First-principles data

compound & space group & case & method & remark & ΔE$_{sub}$ [eV] \\
\hline
hexagonal Ga$_2$S$_3$ & - & Co on the Ga site (site 1 of 2), 1 in 12 & r2SCAN+rVV10 & - & 1.83 \\
monoclinic Ba$_2$AlTe$_4$ & P2$_1$/m & Br on the Te site (site 1 of 3), 1 in 16 & r2SCAN & doubtful & -0.92 \\